First-principles data

rutile TiO2 in P42/mnm, W on Ti's site, charge 0, spin 1, about Cs symmetry, nucleus: O with 1 W at 1.94 Å and 2 Ti at 1.96 to 2.06 Å, 2.06 Å from the atom with the most spin / DD-PBE0 on HSE06 geometries / ¹⁷O A_iso: 2.65 MHz / anisotropic ¹⁷O hyperfine coupling constant b (A∥ = a + 2b): -1.53 MHz / ¹⁷O quadrupole coupling constant: 1.20 MHz / ∫(ρ↑ − ρ↓) dV over the atom's Voronoi cell: 0.014 electrons
alpha-quartz SiO2 in P3221, Ga on Si's site next to interstitial Cu, charge +1, spin 1/2, about C1 symmetry, nucleus: O with 2 Si at 1.63 to 1.66 Å and 1 Cu at 2.37 Å, 2.37 Å from the atom with the most spin / r2SCAN on HSE06 geometries (remark: in a test radical the isotropic part was over 25% off the all-electron value) / ¹⁷O A_iso: -12.5 MHz / anisotropic ¹⁷O hyperfine coupling constant b (A∥ = a + 2b): -4.83 MHz
beta-Ga₂O₃ in C2/m, #12, O-site C complexed with Ga-site Mg (C_{O}–Mg_{Ga}), charge 0, spin 1/2, on the O site with 3 Ga at a mean 1.91 Å and the Ga site with 6 O at a mean 2.00 Å, about C1 symmetry, nucleus: O with 1 C at 1.42 Å and 2 Ga at 1.91 to 2.17 Å, 1.42 Å from the atom with the most spin / HSE06 / ¹⁷O A_iso: -16.7 MHz / anisotropic ¹⁷O hyperfine coupling constant b (A∥ = a + 2b): -22.8 MHz / ¹⁷O quadrupole coupling constant: -7.50 MHz / asymmetry of the EFG tensor: 0.54 / ∫(ρ↑ − ρ↓) dV over the atom's Voronoi cell: 0.125 electrons / local s-channel spin population (PAW-sphere projection): 0.003 electrons
rutile SnO2 in P42/mnm, Ru on Sn's site, charge +1, spin 3/2, about D2h symmetry, nucleus: O with 3 Sn at 2.04 to 2.08 Å, 3.79 Å from the atom with the most spin, mean of 4 alike / PBEsol on HSE06 geometries / ¹⁷O A_iso: -3.37 MHz / anisotropic ¹⁷O hyperfine coupling constant b (A∥ = a + 2b): -0.84 MHz / ¹⁷O quadrupole coupling constant: 6.65 MHz / ∫(ρ↑ − ρ↓) dV over the atom's Voronoi cell: 0.021 electrons
α-quartz GeO₂ in P3₁21, #152, Ge-site Y complexed with a missing O atom (Y_{Ge}–v_{O}), charge 0, spin 1/2, about C1 symmetry, nucleus: O with 2 Ge at 1.76 to 1.78 Å, 2.57 Å from the atom with the most spin / DD-PBE0 on HSE06 geometries (remark: this charge is never the stable one) / ¹⁷O A_iso: -104 MHz / anisotropic ¹⁷O hyperfine coupling constant b (A∥ = a + 2b): -10.3 MHz / ¹⁷O quadrupole coupling constant: -6.94 MHz / ∫(ρ↑ − ρ↓) dV over the atom's Voronoi cell: 0.085 electrons
bixbyite In₂O₃ in Ia-3, #206, In-site Zn complexed with In-site Zr (Zn_{In}–Zr_{In}), charge +1, spin 1/2, on the In site with 6 O at a mean 2.19 Å and the In site with 6 O at a mean 2.19 Å, about C1 symmetry, nucleus: O with 1 Zn at 2.05 Å and 3 In at 2.19 to 2.24 Å, 2.86 Å from the atom with the most spin / r2SCAN on HSE06 geometries (remark: in a test radical the isotropic part was over 25% off the all-electron value) / ¹⁷O A_iso: -6.54 MHz / anisotropic ¹⁷O hyperfine coupling constant b (A∥ = a + 2b): -9.52 MHz
α-Al2O3 in R-3c, Y on Al's site next to interstitial O, charge +2, spin 1, about C1 symmetry, nucleus: O with 3 Al at 1.90 to 2.17 Å, 1 O at 2.08 Å and 1 Y at 2.35 Å, 4.87 Å from the atom with the most spin / HSE06 / ¹⁷O A_iso: -25.6 MHz / anisotropic ¹⁷O hyperfine coupling constant b (A∥ = a + 2b): -47.2 MHz / ¹⁷O quadrupole coupling constant: -8.77 MHz / asymmetry of the EFG tensor: 0.41 / ∫(ρ↑ − ρ↓) dV over the atom's Voronoi cell: 0.576 electrons / local s-channel spin population (PAW-sphere projection): 0.010 electrons
monoclinic ZrO2 in P21/c, Ge on Zr's site next to Ti on Zr's site, charge +1, spin 1/2, about C1 symmetry, nucleus: O with 3 Zr at 2.12 to 2.22 Å and 1 Ti at 2.37 Å, 2.51 Å from the atom with the most spin / DD-PBE0 on HSE06 geometries (remark: a lower, rearranged state exists) / ¹⁷O A_iso: -5.22 MHz / anisotropic ¹⁷O hyperfine coupling constant b (A∥ = a + 2b): -3.56 MHz / ¹⁷O quadrupole coupling constant: -0.96 MHz / ∫(ρ↑ − ρ↓) dV over the atom's Voronoi cell: 0.018 electrons
zircon-type O₄SiZr, oxygen divacancy (v_{O}–v_{O}), charge +1, spin 1/2, about C2v symmetry, nucleus: O with 1 Si at 1.65 Å and 2 Zr at 2.15 to 2.29 Å, 1.65 Å from the atom with the most spin, mean of 2 alike / r2SCAN on HSE06 geometries (remark: in a test radical the isotropic part was over 25% off the all-electron value) / ¹⁷O A_iso: -4.63 MHz / anisotropic ¹⁷O hyperfine coupling constant b (A∥ = a + 2b): -4.65 MHz
cubic O₃Y₂ in Ia-3, #206, Y-site Si complexed with Y-site Si (Si_{Y}–Si_{Y}), charge +1, spin 1/2, on the Y site with 6 O at a mean 2.28 Å and the Y site with 6 O at a mean 2.28 Å, about C1 symmetry, nucleus: O with 4 Y at 2.22 to 2.39 Å, 2.39 Å from the atom with the most spin / HSE06 (remark: this charge is never the stable one) / ¹⁷O A_iso: -17.0 MHz / anisotropic ¹⁷O hyperfine coupling constant b (A∥ = a + 2b): -3.35 MHz / ¹⁷O quadrupole coupling constant: -1.09 MHz / asymmetry of the EFG tensor: 0.07 / ∫(ρ↑ − ρ↓) dV over the atom's Voronoi cell: 0.060 electrons / local s-channel spin population (PAW-sphere projection): 0.002 electrons
monoclinic HfO₂ in P2₁/c, #14, Hf-site Nb complexed with an O self-interstitial (Nb_{Hf}–Oᵢ), charge -2, spin 1/2, about C1 symmetry, nucleus: O with 3 Hf at 2.14 to 2.21 Å and 1 Nb at 2.32 Å, 2.32 Å from the atom with the most spin / DD-PBE0 on HSE06 geometries / ¹⁷O A_iso: -0.92 MHz / anisotropic ¹⁷O hyperfine coupling constant b (A∥ = a + 2b): -2.18 MHz / ¹⁷O quadrupole coupling constant: -0.78 MHz / ∫(ρ↑ − ρ↓) dV over the atom's Voronoi cell: 0.023 electrons
MgO in Fm-3m, Ti on Mg's site next to a vacancy of O, charge 0, spin 1, about C4v symmetry, nucleus: O with 6 Mg at 2.10 to 2.11 Å, 4.59 Å from the atom with the most spin, mean of 4 alike / r2SCAN on HSE06 geometries (remark: in a test radical the isotropic part was over 25% off the all-electron value) / ¹⁷O A_iso: 3.27 MHz / anisotropic ¹⁷O hyperfine coupling constant b (A∥ = a + 2b): 0.21 MHz
hafnon (HfO₄Si), Si-site B complexed with the H interstitial (B_{Si}–Hᵢ), charge +1, spin 1/2, about C1 symmetry, nucleus: O with 1 B at 1.42 Å and 2 Hf at 2.15 to 2.22 Å, 2.49 Å from the atom with the most spin / r2SCAN on HSE06 geometries (remark: in a test radical the isotropic part was over 25% off the all-electron value) / ¹⁷O A_iso: -7.25 MHz / anisotropic ¹⁷O hyperfine coupling constant b (A∥ = a + 2b): -10.4 MHz
HfO₄Zr in Pc, #7, Hf-site Sc (Sc_{Hf}), polar orthorhombic phase, Hf and Zr in alternate (001) planes, charge 0, spin 1/2, about C1 symmetry, nucleus: O with 2 Zr at 2.11 to 2.22 Å, 1 Hf at 2.12 Å and 1 Sc at 2.32 Å, 2.77 Å from the atom with the most spin / r2SCAN on HSE06 geometries (remark: a lower, rearranged state exists; in a test radical the isotropic part was over 25% off the all-electron value) / ¹⁷O A_iso: -4.25 MHz / anisotropic ¹⁷O hyperfine coupling constant b (A∥ = a + 2b): -4.31 MHz
A-type La₂O₃, La-site Hf complexed with La-site Sr (Hf_{La}–Sr_{La}), charge +1, spin 1/2, about C1 symmetry, nucleus: O with 1 Hf at 2.01 Å and 3 La at 2.52 to 2.81 Å, part of the defect, 2.42 Å from the atom with the most spin / r2SCAN on HSE06 geometries (remark: a lower, rearranged state exists; in a test radical the isotropic part was over 25% off the all-electron value) / ¹⁷O A_iso: -51.2 MHz / anisotropic ¹⁷O hyperfine coupling constant b (A∥ = a + 2b): -39.2 MHz
tetragonal SrTiO3 in I4/mcm, Al on Ti's site next to a vacancy of O, charge +2, spin 1/2, on the O site with 4 Sr and 2 Ti at a mean 2.49 Å, about C1 symmetry, nucleus: O with 1 Al at 1.85 Å, 1 Ti at 2.28 Å and 4 Sr at 2.70 to 2.93 Å, with the most spin, mean of 2 alike / PBEsol on HSE06 geometries (remark: some of the distortion may be the host's own) / ¹⁷O A_iso: -28.6 MHz / anisotropic ¹⁷O hyperfine coupling constant b (A∥ = a + 2b): -60.6 MHz / ¹⁷O quadrupole coupling constant: -5.58 MHz / ∫(ρ↑ − ρ↓) dV over the atom's Voronoi cell: 0.399 electrons